Calculated properties

With r2SCAN, we obtain for an O atom (bonded to 2 In and 2 Zn; to 1 In and 2 Zn without the defect; 3.17 Å from the defect) at an O vacancy (charge +2; the missing O was bonded to 3 In and 1 Zn; nearest metals In at 2.4 Å, In at 2.6 Å, Zn at 2.8 Å, In at 3.2 Å and Zn at 3.3 Å) in low-density a-InGaZnO$_4$ model with ρ = 5.24 g·cm⁻³ (remark: not checked against measurements; a learned potential made the glass; includes a lasting rearrangement of the glass; without the cell's charged background, about 0.2 eV higher per unit of positive charge; with the core hole its sign may differ) an initial-state O 1s core-level binding energy shift relative to the O average in the defect-free film of -0.83 eV and a ΔE$_B$(O 1s, initial state) with respect to the same site in the defect-free cell of -0.33 eV.

With r²SCAN-D4//ωB97X-D3(BJ), we obtain for the Br⁺ + Au + 2e⁻ channel in the electron ionization of gas-phase AuBr (remark: not checked against measurements; includes a large, rough spin-orbit shift) a thermochemical threshold at 0 K of 14.56 eV.

Calculations on SiHCH$_2$CHCH$_2$ adsorbed on the Ni/Si-terminated NiSi(111) surface with rev-vdW-DF2 (remark: this method missed its lab check; the surface itself rearranges) yield a ΔE$_{form}$ with CH$_4$, SiH$_4$ and H$_2$ gases as the energy reference of 0.96 eV.

Calculations on gaseous SiMe3(OPh) (name: trimethyl(phenoxy)silane) with ωB97X-D3(BJ) yield a Hirshfeld charge q(Si) of 0.44 e, a Hirshfeld partial charge on each Me ligand of -0.09 e and a Hirshfeld charge on the phenoxo ligand of -0.19 e.

With optB88-vdW//rev-vdW-DF2, we obtain for H$_2$_ads → 2 H_ads on Mo(110) (preadsorbed Cp, 2.3 nm⁻²) (cell cross-section 1.75 nm^2) (remark: the same calculation in rev-vdW-DF2 missed its lab check on clean surfaces' barriers) a transition-state energy relative to the separately adsorbed products of 0.94 eV and a transition-state energy relative to the gas-phase reactant of -0.39 eV.

With RPBE//rev-vdW-DF2, we obtain for the reaction Pt(MeCp)(CH3)3* → Pt(cyclo[C(CH2)CHCHCHCH])(CH3)3* + H* on Si-terminated PtSi(011) (axes b < a < c) (remark: this method puts whole depositions too far uphill; a pose with a barely broken bond is lower) a surface reaction energy ΔE, each adsorbate in its own cell of -0.75 eV.

Calculations on an O atom (bonded to 1 In and 3 Zn at 1.88 to 2.34 Å) in non-crystalline In-Zn oxide of metal composition In:Zn = 1:1 (no defects, quench #2) with r2SCAN (remark: such values missed their lab check; a learned potential made the glass) yield a NQCC C_Q for ¹⁷O of -1.67 MHz and an electric field gradient asymmetry parameter of 0.56.

Calculations on an O vacancy near the interface of amorphous HfO2 on amorphous InGaZn4O7 (6.7 Å into the amorphous InGaZn4O7 from interface 1, total charge +2, reaction: H in the O vacancy + H on a nearby anion → the vacancy + H2) with r²SCAN + transition-state theory with a kT/h prefactor (remark: one path at one site in one model; an end point may not be fully relaxed; may include a change elsewhere in the stack; not checked against measurements) yield a log10 of the ZPE-corrected reverse rate constant in s⁻¹ at 125 °C of 8.5 and a log10 of the ZPE-corrected reverse rate constant in s⁻¹ at 400 °C of 10.5.

Calculations on Al(CH3)2ClI adsorbed on Al/Sc-terminated Al3Sc(111) with rev-vdW-DF2 (remark: some starts fell apart, so it may be short-lived) yield a minimum adsorbate–surface Cl–Sc distance of 2.61 Å, a minimum adsorbate–surface I–Sc distance of 3.05 Å, a r$_{max}$(Al–C), adsorbate-internal bonds of 1.96 Å, a d_Al–Cl of the adsorbed species of 2.28 Å and a d_Al–I of the adsorbed species of 2.83 Å.

With RPBE//r²SCAN+rVV10, we obtain for the reaction OctSH → C8H17S* + H* (by S-H scission, on the surface's metal atoms; OctSH = 1-octanethiol) on pristine (100) surface of TiN (simulation cell cross-section 1.78 nm²) (remark: not checked against measurements) an energy of the adsorbed products relative to the separated reactants, with surface annealing of 0.48 eV.

With r²SCAN+rVV10, we obtain for a vacuum-separated Hf$_{0.5}$Zr$_{0.5}$O$_2$ (011) slab containing 7 cation planes and constructed from the nonpolar orthorhombic structure (space group Pbcn) (indices based on a 4.9 × 5.7 × 5.2 Å unit cell, layered Hf/Zr ordering, bare surfaces) (remark: not checked against measurements; the k-mesh can miss a band edge) an electron affinity (EA) from the bulk conduction band minimum, higher-vacuum-level face of 2.74 eV and an electron affinity χ of the lower-E$_{vac}$ face, referenced to the bulk conduction band minimum of 2.50 eV.

With RPBE//r²SCAN+rVV10, we obtain for the reaction Ge2H6(g) + Cl* → GeH3* + GeH3Cl(g) (exchange with a surface group; the two bonds swap partners) at a surface Ge atom on chlorine-terminated Ge(111) surface (periodic surface cell, 1.25 nm²) (remark: not checked against measurements) an E$_{rxn}$ (separated products vs. separated reactants) of -0.18 eV.

With harmonic transition-state theory on RPBE//rev-vdW-DF2, we obtain for the reaction RuCp2* + O* → Ru(cyclo[CCHCHCHCH])(Cp)* + OH* on Ru(0001) precovered with 10.1 O per nm² (cell cross-section 1.59 nm^2) (remark: includes a transfer of charge that depends on the cell, and is probably overstated; may be too fast, as any rise to the separated fragments isn't counted) a log10 of the forward rate coefficient in s⁻¹ per surface site at 200 °C, for unit coverages of the reactants of -12.9, a log10 of the forward rate coefficient in s⁻¹ per surface site at 300 °C, for unit coverages of the reactants of -8.6 and a log10 of the forward rate coefficient in s⁻¹ per surface site at 400 °C, for unit coverages of the reactants of -5.6.

With PBEsol ΔSCF on r²SCAN+rVV10 geometries, we obtain for a surface Al atom (bonded to 4 O, and to N of the adsorbate; 1.7 Å below the adsorbate-free surface's top heavy atom) beside intact adsorbed SiMe3(NMe2) on amorphous Al2O3 with 7.2 OH per nm² (coverage 0.90 per nm²) (remark: its lab check passed, but had no case like this; one small patch, and a learned potential made the glass; the surface is metastable, as it has a lower form) a XPS chemical shift of Al 2p3/2 from the substrate component of 0.66 eV.

Calculations on the gas-phase reaction P(iBu)Cl2 → PCl2 + iBu with a collision-limit estimate on r²SCAN-D4//PBE0-D3(BJ) (remark: not checked against measurements) yield a log10(k∞,max/s⁻¹) at 200 °C of -8.6, a log10(k∞,max/s⁻¹) at 300 °C of -3.6 and a log10(k∞,max/s⁻¹) at 400 °C of -0.1.

Calculations on the reaction O-[C3H9Si]* + Hf(NMe2)4 → O-Hf(NMe2)3* + [C3H9Si]NMe2 (Hf(NMe2)4 = tetrakis(dimethylamido)hafnium) at a full inhibitor layer of (dimethylamino)trimethylsilane (bound by SiMe3(NMe2) + H* → SiC3H9* + C2H7N; 0.7 per nm²) on methylated a-SiO$_2$ (SiOCH model) with 2.8 Si-CH$_3$ and 1.4 OH per nm² (1.45 nm² supercell, gas pressure 10 Pa) with transition-state theory on rev-vdW-DF2//r²SCAN+rVV10 (remark: not checked against measurements; an unconfirmed saddle; one patch of a glass that a learned potential made; the slab may have a lower form; with estimated vibrations) yield a log k (base 10, k in s⁻¹) for the surface reaction from the adsorbed state at 250 °C of -5.2.

Calculations on the gas-phase oxidative addition Ir(acac)(CO)2 + HCl → IrH(acac)Cl(CO)2 (acac: acetylacetonate) with ωB97X-D3(BJ) yield a q$_{Hirshfeld}$(Ir) in the first reactant of 0.09 e, a Cl–H bond length (reacting bond, second reactant) of 1.28 Å, a Mayer bond order of the reacting Cl-H bond in the second reactant of 0.99 and a Hirshfeld charge on Cl in the second reactant of -0.13 e.

Calculations on an Al$_{i}$ center in Si (net spin moment: 1 μB for charge +2, 0 μB for charge +1) with HSE06 (remark: such barriers missed their lab check, and real ones can be far lower) yield a classical hole-capture energy barrier from the crossing of the configuration-coordinate curves, initial charge +1 of 0.69 eV and a Marcus barrier for valence-band hole capture by the +1 charge state of 0.83 eV.

Calculations on SiCl$_2$F$_2$(ads) → SiCl$_2$F(ads) + F(ads) on Si-terminated NbSi$_2$(10$\bar{1}$2) with harmonic transition-state theory on rev-vdW-DF2 (remark: this method missed its lab check on barriers) yield a log10 of the rate constant of the forward reaction in s⁻¹ at 200 °C of 2.9, a log10 of the rate constant of the forward reaction in s⁻¹ at 300 °C of 4.5, a log10 of the rate constant of the forward reaction in s⁻¹ at 400 °C of 5.6, a log10(k$_{rev}$/s⁻¹) at 300 °C, per site at unit coverages of 0.6 and a log10 of the reactive sticking coefficient at 300 °C of -9.1.

Calculations on the gas-phase dissociative ionization e⁻ + GeMe3(NSi2H6) → GeMe2(NSi2H6) + CH3⁺ + 2 e⁻ with ωB97M-V//ωB97X-D3(BJ) (remark: not checked against measurements) yield a thermochemical threshold at 0 K of 13.16 eV.

With r2SCAN, we obtain for an O atom (bonded to 3 In and 1 Ga; 2.60 Å from the defect) at an O vacancy holding two H (charge +2; as one H on metal and a hydroxyl; the missing O was bonded to 3 In and 1 Zn; nearest metals Zn at 1.8 Å, In at 2.1 Å, In at 2.4 Å, In at 2.4 Å and Ga at 3.8 Å) in amorphous mixed oxide of indium, gallium and zinc in the atomic proportions 2:1:1 (remark: such values missed their lab check; a learned potential made the glass) a NQCC C_Q for ¹⁷O of 2.41 MHz and an electric field gradient asymmetry parameter of 0.60.

With PBE0-D3(BJ), we obtain for the gas-phase reaction Zr(NMe2)3(NEt2) → Zr(NMe2)3 + NEt2 (remark: not checked against measurements) a bond dissociation enthalpy at 298 K of 351.0 kJ/mol and an entropy of reaction at 298 K and 1 bar of 190 J/(mol K).

Calculations on a surface Cu atom (bonded to 9 Cu, and to Ge of the adsorbate; level with the adsorbate-free surface's top heavy atom; one of 3 alike) beside reacted GeH2 (split into Ge (on Cu) and 2 × H (on Cu)) on bare Cu(111) slab (surface concentration Γ = 1.14 nm⁻²) with r²SCAN ΔSCF on r²SCAN+rVV10 geometries (remark: its lab check passed, but had no case like this; other products may be lower) yield a Cu 2p3/2 core-level binding energy relative to E$_F$ (calibrated against one experimental peak) of 932.88 eV, a XPS chemical shift of Cu 2p3/2 from the substrate component of 0.07 eV, an initial-state term of ΔE$_B$(Cu 2p3/2) relative to the substrate line of 0.16 eV and a Cu 2p3/2 XPS shift due to final-state effects, measured from the substrate's own peak of -0.09 eV.

With RPBE//r²SCAN+rVV10, we obtain for the reaction Hf(PMe3)* + PMe3(g) → Hf(PMe3)2* at a top Hf atom (originally bonded to 6 F) on amorphous HfF$_4$ (a-HfF$_4$) (1.39 nm^2 surface supercell) (remark: not checked against measurements; a state may be metastable; one site of one small amorphous model) a reaction energy of ligand uptake of 0.84 eV.

Calculations on one Bi atom on free-standing monolayer 1T-PtSe2 with one Se vacancy in the upper face with rev-vdW-DF2 on r²SCAN+rVV10 geometries (remark: the same calculation in r2SCAN+rVV10 missed its lab check; may not be converged) yield an E$_{bind}$ at the most favourable binding site, free-atom reference, positive when bound of 3.54 eV, a transition-state energy relative to the isolated atom, for passage through the sheet of -0.66 eV, an energy relative to an adatom on the pristine sheet at its deepest site of -2.45 eV and a transition-state energy for passing through the sheet, relative to an adatom on the pristine sheet of 0.43 eV.

With scalar-relativistic ωB97M-V, we obtain for an isolated pair of neutral Na and Nb atoms (lowest electronic state found, spin-unrestricted) (remark: unlike r2SCAN's) a net unpaired electron count at an internuclear distance of 0.2 Å of 0.00, a net unpaired electron count at an internuclear distance of 1.1 Å of 0.00, a net unpaired electron count at an internuclear distance of 2 Å of 4, a net unpaired electron count at an internuclear distance of 2.2 Å of 4 and a net unpaired electron count at an internuclear distance of 2.4 Å of 4.

With PBEsol (partly with r²SCAN force constants) + T-matrix and Boltzmann transport, we obtain for a Li$_{In}$ center in bixbyite In$_2$O$_3$ (-2 charge state on the C2 indium site, excluding phonon scattering by free carriers) (remark: the same calculation in r2SCAN missed its lab check on dopants that give free carriers; the defect's scattering is probably a little low; the change in the bonds probably reaches beyond the atoms calculated; rough, as an atom is too loosely held to be harmonic) a lattice heat conductivity for 1 × 10¹⁷ defects per cubic centimetre at room temperature of 12.8 W/(m K), a κ$_{lat}$(300 K) at a defect concentration of 1×10¹⁸ cm⁻³ of 12.8 W/(m K), a phonon contribution to the thermal conductivity at room temperature with 1 × 10¹⁹ defects per cm³ of 12.5 W/(m K), a κ$_{latt}$(300 K) at a defect concentration of 1×10²⁰ cm⁻³ of 10.7 W/(m K) and a phonon thermal conductivity at room temperature and a defect density of 1 × 10²¹ cm⁻³ of 6.17 W/(m K).

With r²SCAN+rVV10, we obtain for Zn$_{0.67}$Mg$_{0.33}$O in the flat-layer P6_3/mmc-type hexagonal structure (planarity imposed), cation sites 2.08% occupied by Sn and 2.08% vacant for charge neutrality (zero stress, one Zn$_{30}$Mg$_{16}$SnO$_{48}$ special quasirandom structure (SQS)) a cell volume normalised by the number of cation sites of 22.36 Å³ and a ratio of the c to the a lattice parameter of 1.269.

Calculations on a surface Zr atom (bonded to 6 O, and to S of the adsorbate; 1.2 Å below the adsorbate-free surface's top heavy atom) beside reacted PhSH (split into C6H5S (on Zr) and H (on O)) on monoclinic ZrO$_2$($\bar{1}$11) hydroxylated to 4.5 bridged OH groups/nm² (surface concentration Γ = 0.75 nm⁻²) with r²SCAN ΔSCF on r²SCAN+rVV10 geometries (remark: its lab check passed, but had no case like this; its calibration, in a metal, may not carry over; other products may be lower; less sure for a transition metal in a compound) yield a Zr 3d5/2 core-electron binding energy (CEBE) from the adsorbate-free substrate's vacuum level on a scale anchored to one measured line of 186.09 eV.

Calculations on the gas-phase reaction AlH2Br → AlH + HBr with rev-vdW-DF2//PBE0-D3(BJ) (remark: the same calculation in ωB97M-V missed its lab check) yield an enthalpy of reaction at 298 K of 261.6 kJ/mol.

With r2SCAN, we obtain for the Ti$_{Si}$-H$_{i}$ complex in β-Si$_3$N$_4$ (charge -2, Cs symmetry, local vibrational mode: the 5th highest of 7, mostly of atoms other than the defect's H) a fraction of the mode's kinetic energy on a Si atom 1.74 Å from the defect's H atom of 0.04.

Calculations on the gas-phase dissociation GeHBr3 → GeHBr2 + Br with ωB97M-V//ωB97X-D3(BJ) (remark: not checked against measurements) yield a bond cleavage energy at 0 K of 3.19 eV.